Q: What does r2SCAN+rVV10 give for a ScAl7N8(023) slab in Cm?
A: The surface energy is 2.39 J/m².

Q: What does DFT-r2SCAN give for the (001) surface of ScTi7Al24 in P4/mmm?
A: The surface energy is 1.80 J/m².

Q: What does DFT-r2SCAN give for V3Pd in Fm-3m?
A: The energy of formation is -0.02 eV per atom.

Task: estimate the DFT-r2SCAN result for As at infinite dilution in rock-salt NbC.
Answer: heat of solution of As on C's site 2.99 eV, heat of solution of As on C's site at saturation 3.42 eV and change of volume by one atom of As on C's site 13.4 Å³